Within r2SCAN meta-GGA, Sr3CaZn2N4 (space group Amm2) (remark: doubtful: it includes the strain energy of another functional's geometry) is found to have a mixing energy relative to Ca₂ZnN₂ and Sr₂ZnN₂ in the I4/mmm structure of 20.20 meV atom⁻¹.